Simulation summary

Within r²SCAN+rVV10, PrOI in P4/nmm, No. 129 (evaluated at temperature T = 600 K) is found to have a median MFP of heat-carrying phonons of 12 nm, a median velocity of the phonons responsible for heat conduction of 2.2 km/s and a median heat-carrier lifetime of 6.0 ps.